First-principles data

| Crystal | Functional | Modulus of rigidity [GPa] | Young's modulus of elasticity [GPa] |
|---|---|---|---|
| arsenopyrite-type RuSbTe | r²SCAN+rVV10 | 83 | 203 |